Simulation summary

Crystal & Space group & Case & Theory & Remark & Surface energy per unit area [J m-2] \\
\hline
GaCr$_{2}$N & R3m, rhombohedral & (11-20) face, 8.5 Å thin film & DFT (PBEsol) & doubtful & 1.91 \\
Zr$_{6}$GeBi$_{2}$ & P-62m, hexagonal & (10-10) face, 19.8 Å thin film & DFT (r2SCAN) & - & 1.32 \\
Zr$_{3}$Ni$_{2}$Ge$_{4}$ & C2/m, monoclinic & (010) face, 8.0 Å thin film & DFT (r2SCAN) & - & 1.59 \\
ZnCdMgSe$_{3}$ & P3m1, trigonal & (11-20) face, 6.2 Å thin film & PET-OMAD-S (machine-learned potential) & - & 0.41 \\
GaZn$_{2}$CuSr & Imm2, orthorhombic & (100) face, 8.5 Å thin film & hybrid DFT (HSE06) & doubtful: it includes the strain energy of another functional's geometry & 0.86 \\
ordered NaCl$_{0.8}$Br$_{0.2}$ & C2/m, monoclinic & (110) face, 7.6 Å thin film & DFT (PBEsol) & - & 0.39 \\
Pt$_{3}$Yb & Pm-3m, cubic & (111) face, 9.3 Å thin film & DFT (r2SCAN) & - & 1.53 \\
InAg$_{2}$Au$_{3}$ & P2/m, monoclinic & (001) face, 19.2 Å thin film & TM & doubtful: it includes the strain energy of another functional's geometry & 1.11 \\
Ga$_{5}$NPAs$_{3}$ & Cm, monoclinic & (010) face, 5.7 Å thin film & hybrid DFT (HSE06) & - & 0.69 \\
LaPd4Ge2 & P42/mnm & (001) surface, 7.9 Å film & PET-OMat-S (machine-learned potential) & - & 1.22 \\
Ni$_{4}$Pd & I4/mmm, tetragonal & (101) face, 10.1 Å thin film & hybrid DFT (HSE06) & doubtful: it includes the strain energy of another functional's geometry & 1.25 \\
Ga$_{2}$Sc$_{2}$La & I4/mmm, tetragonal & (100) face, 4.4 Å thin film & hybrid DFT (HSE06) & doubtful: it includes the strain energy of another functional's geometry & 1.17 \\
HfTe & P-6m2 & (11-20) surface, 9.2 Å film & DFT-LDA & doubtful: it includes the strain energy of another functional's geometry & 1.29 \\
CaCl$_{2}$ (calcium dichloride) & P4$_{2}$/mnm, tetragonal & (101) face, 10.4 Å thin film & DFT (r2SCAN) & doubtful: the cells may differ in a second way, such as a distortion that only some of them made, so their differences needn't come from the stated change & 0.35 \\
Pt$_{8}$Ru & I4/mmm, tetragonal & (110) face, 11.7 Å thin film & GAM & doubtful: it includes the strain energy of another functional's geometry & 1.59 \\
BaInAs & Pnma & (001) surface, 9.5 Å film & DFT (r2SCAN) & - & 0.52 \\